KTlB<sub>2</sub>Br<sub>8</sub> in R-3 was studied in r2SCAN+rVV10, where its mean Bader basin volume V<sub>Bader</sub> of K equals 22.9 Å^3, its mean Bader basin volume V<sub>Bader</sub> of Tl equals 31.6 Å^3, its mean Bader basin volume V<sub>Bader</sub> of B equals 4.4 Å^3 and its mean Bader basin volume V<sub>Bader</sub> of Br equals 36.3 Å^3.
Within r2SCAN+U, InMoO<sub>4</sub> in C2/c is found to have a mean Bader basin volume V<sub>Bader</sub> of In of 11.3 Å^3, a mean Bader basin volume V<sub>Bader</sub> of Mo of 9.9 Å^3 and a mean Bader basin volume V<sub>Bader</sub> of O of 12.0 Å^3.
VMn<sub>2</sub>Ru in F-43m was studied in r2SCAN, where its mean Bader basin volume V<sub>Bader</sub> of V equals 10.6 Å^3, its mean Bader basin volume V<sub>Bader</sub> of Mn equals 12.3 Å^3 and its mean Bader basin volume V<sub>Bader</sub> of Ru equals 19.4 Å^3.
Within r2SCAN+rVV10, C8H12Cl3N5Os in C2/c is found to have a mean Bader basin volume V<sub>Bader</sub> of Os of 12.6 Å^3, a mean Bader basin volume V<sub>Bader</sub> of C of 10.2 Å^3, a mean Bader basin volume V<sub>Bader</sub> of N of 12.6 Å^3, a mean Bader basin volume V<sub>Bader</sub> of H of 5.8 Å^3 and a mean Bader basin volume V<sub>Bader</sub> of Cl of 29.6 Å^3.
Within r2SCAN+U, K<sub>2</sub>FeIrO<sub>6</sub> in Fm-3m is found to have a mean Bader basin volume V<sub>Bader</sub> of K of 15.1 Å^3, a mean Bader basin volume V<sub>Bader</sub> of Fe of 7.6 Å^3, a mean Bader basin volume V<sub>Bader</sub> of Ir of 9.9 Å^3 and a mean Bader basin volume V<sub>Bader</sub> of O of 12.1 Å^3.
Within r2SCAN, Y<sub>3</sub>RuGa<sub>3</sub>Sn<sub>2</sub> in P-62m is found to have a mean Bader basin volume V<sub>Bader</sub> of Y of 16.6 Å^3, a mean Bader basin volume V<sub>Bader</sub> of Ru of 23.1 Å^3, a mean Bader basin volume V<sub>Bader</sub> of Ga of 19.5 Å^3 and a mean Bader basin volume V<sub>Bader</sub> of Sn of 33.1 Å^3.
ordered AgGaTe<sub>0.5</sub>Se<sub>1.5</sub> in C2 was studied in r2SCAN+rVV10, where its mean Bader basin volume V<sub>Bader</sub> of Ag equals 23.5 Å^3, its mean Bader basin volume V<sub>Bader</sub> of Ga equals 15.4 Å^3, its mean Bader basin volume V<sub>Bader</sub> of Te equals 37.3 Å^3 and its mean Bader basin volume V<sub>Bader</sub> of Se equals 30.5 Å^3.
Within r2SCAN, Ca<sub>10</sub>AlTi<sub>8</sub>NbSi<sub>10</sub>O<sub>50</sub> in P-1 is found to have a mean Bader basin volume V<sub>Bader</sub> of Ca of 11.9 Å^3, a mean Bader basin volume V<sub>Bader</sub> of Al of 3.2 Å^3, a mean Bader basin volume V<sub>Bader</sub> of Ti of 6.7 Å^3, a mean Bader basin volume V<sub>Bader</sub> of Nb of 8.7 Å^3, a mean Bader basin volume V<sub>Bader</sub> of Si of 2.8 Å^3 and a mean Bader basin volume V<sub>Bader</sub> of O of 14.1 Å^3.
WPd<sub>4</sub>Ag in Pmmm was studied in r2SCAN, where its mean Bader basin volume V<sub>Bader</sub> of W equals 14.1 Å^3, its mean Bader basin volume V<sub>Bader</sub> of Pd equals 15.5 Å^3 and its mean Bader basin volume V<sub>Bader</sub> of Ag equals 15.5 Å^3.
Within r2SCAN, CsKHfO<sub>3</sub> in Cmcm is found to have a mean Bader basin volume V<sub>Bader</sub> of Cs of 35.8 Å^3, a mean Bader basin volume V<sub>Bader</sub> of K of 18.6 Å^3, a mean Bader basin volume V<sub>Bader</sub> of Hf of 11.5 Å^3 and a mean Bader basin volume V<sub>Bader</sub> of O of 17.9 Å^3.
Within r2SCAN, NaLaSiS<sub>4</sub> in P2<sub>1</sub> is found to have a mean Bader basin volume V<sub>Bader</sub> of Na of 10.6 Å^3, a mean Bader basin volume V<sub>Bader</sub> of La of 20.9 Å^3, a mean Bader basin volume V<sub>Bader</sub> of Si of 5.4 Å^3 and a mean Bader basin volume V<sub>Bader</sub> of S of 33.2 Å^3.
Within r2SCAN+rVV10, C<sub>22</sub>H<sub>17</sub>P in P2<sub>1</sub> is found to have a mean Bader basin volume V<sub>Bader</sub> of C of 11.5 Å^3, a mean Bader basin volume V<sub>Bader</sub> of H of 6.5 Å^3 and a mean Bader basin volume V<sub>Bader</sub> of P of 15.4 Å^3.
Sc<sub>2</sub>InSe in R3m was studied in r2SCAN, where its mean Bader basin volume V<sub>Bader</sub> of Sc equals 13.2 Å^3, its mean Bader basin volume V<sub>Bader</sub> of In equals 36.0 Å^3 and its mean Bader basin volume V<sub>Bader</sub> of Se equals 27.8 Å^3.
Sc<sub>3</sub>ZrS<sub>4</sub> in P2/c was studied in r2SCAN, where its mean Bader basin volume V<sub>Bader</sub> of Sc equals 10.7 Å^3, its mean Bader basin volume V<sub>Bader</sub> of Zr equals 14.5 Å^3 and its mean Bader basin volume V<sub>Bader</sub> of S equals 23.9 Å^3.
Sr2La2CoW2O12 in R-3m was studied in r2SCAN+U, where its mean Bader basin volume V<sub>Bader</sub> of Sr equals 16.3 Å^3, its mean Bader basin volume V<sub>Bader</sub> of La equals 17.6 Å^3, its mean Bader basin volume V<sub>Bader</sub> of Co equals 8.1 Å^3, its mean Bader basin volume V<sub>Bader</sub> of W equals 8.4 Å^3 and its mean Bader basin volume V<sub>Bader</sub> of O equals 12.4 Å^3.
CsAgPSe3 in P21/c was studied in r2SCAN+rVV10, where its mean Bader basin volume V<sub>Bader</sub> of Cs equals 37.7 Å^3, its mean Bader basin volume V<sub>Bader</sub> of Ag equals 23.5 Å^3, its mean Bader basin volume V<sub>Bader</sub> of P equals 14.7 Å^3 and its mean Bader basin volume V<sub>Bader</sub> of Se equals 33.6 Å^3.
Within r2SCAN, Sc<sub>3</sub>TaRh<sub>12</sub> in P4/mmm is found to have a mean Bader basin volume V<sub>Bader</sub> of Sc of 9.2 Å^3, a mean Bader basin volume V<sub>Bader</sub> of Ta of 11.9 Å^3 and a mean Bader basin volume V<sub>Bader</sub> of Rh of 16.3 Å^3.
Pb3Cr2(PO4)4 in P21/c was studied in r2SCAN+U, where its mean Bader basin volume V<sub>Bader</sub> of Pb equals 23.3 Å^3, its mean Bader basin volume V<sub>Bader</sub> of Cr equals 7.8 Å^3, its mean Bader basin volume V<sub>Bader</sub> of P equals 2.8 Å^3 and its mean Bader basin volume V<sub>Bader</sub> of O equals 14.5 Å^3.
UCe2Ba3P6 in C2/m was studied in r2SCAN+rVV10, where its mean Bader basin volume V<sub>Bader</sub> of Ba equals 27.8 Å^3, its mean Bader basin volume V<sub>Bader</sub> of Ce equals 21.0 Å^3, its mean Bader basin volume V<sub>Bader</sub> of U equals 20.7 Å^3 and its mean Bader basin volume V<sub>Bader</sub> of P equals 32.9 Å^3.
Within r2SCAN, LaMnCuP<sub>2</sub> in I-4m2 is found to have a mean Bader basin volume V<sub>Bader</sub> of La of 21.7 Å^3, a mean Bader basin volume V<sub>Bader</sub> of Mn of 11.6 Å^3, a mean Bader basin volume V<sub>Bader</sub> of Cu of 12.7 Å^3 and a mean Bader basin volume V<sub>Bader</sub> of P of 21.9 Å^3.
BiRh3Te5 in P2/m was studied in r2SCAN, where its mean Bader basin volume V<sub>Bader</sub> of Bi equals 26.1 Å^3, its mean Bader basin volume V<sub>Bader</sub> of Rh equals 18.6 Å^3 and its mean Bader basin volume V<sub>Bader</sub> of Te equals 27.3 Å^3.
Within r2SCAN+rVV10, vacancy-ordered double perovskite Cs<sub>2</sub>RuBr<sub>6</sub> is found to have a mean Bader basin volume V<sub>Bader</sub> of Cs of 35.6 Å^3, a mean Bader basin volume V<sub>Bader</sub> of Ru of 14.0 Å^3 and a mean Bader basin volume V<sub>Bader</sub> of Br of 34.9 Å^3.
Cu<sub>2</sub>WO<sub>5</sub> in C2/m was studied in r2SCAN, where its mean Bader basin volume V<sub>Bader</sub> of Cu equals 9.9 Å^3, its mean Bader basin volume V<sub>Bader</sub> of W equals 11.5 Å^3 and its mean Bader basin volume V<sub>Bader</sub> of O equals 14.9 Å^3.
Rb<sub>2</sub>InTiI<sub>6</sub> in P-1 was studied in r2SCAN+U+rVV10, where its mean Bader basin volume V<sub>Bader</sub> of Rb equals 32.1 Å^3, its mean Bader basin volume V<sub>Bader</sub> of In equals 29.2 Å^3, its mean Bader basin volume V<sub>Bader</sub> of Ti equals 11.8 Å^3 and its mean Bader basin volume V<sub>Bader</sub> of I equals 52.1 Å^3.